* Cl-covered Si(110), reaction GeH4(g) + Cl* → GeH3* + HCl(g) (exchange with a surface group; the two bonds swap partners) at a surface Si atom, 1.25 nm² cell: r2SCAN+rVV10 (remark: includes the strain of a crowded layer) TS distance between the Ge and Si atoms that become bonded 2.79 angstrom, TS distance between the H and Cl atoms that become bonded 1.50 angstrom, d(Ge–H) at the TS (bond cleaved) 1.96 angstrom, d(Si–Cl) at the TS (bond cleaved) 3.08 angstrom, lower limit of the transition-state imaginary frequency 183 1/cm